Calculated properties

The (101) surface of barium rhodium nitride Ba2RhN2 [#139] (top layer Ba, then N) was studied in r2SCAN meta-GGA, where its mean of the two principal surface stresses (tension positive) equals 1.0 N/m.

The (10-1) surface of La2NiMnO6 [P21/c] (ending in O over O and O) was studied in r2SCAN+U, where its specific surface energy equals 1.48 J m-2.

S on P's site in Ca4AsPO [I4mm] was studied in DD-RSH-CAM, where its E(+1/0) - E_VBM equals 2.34 eV and its E_CBM - E(+1/0) equals 0.00 eV.

The (100) surface of CuAu-I ordered InGaAs2 [P-4m2] (ending in InAs over GaAs, from the bulk band edges) was studied in r2SCAN+rVV10, where its electron affinity equals 4.56 eV.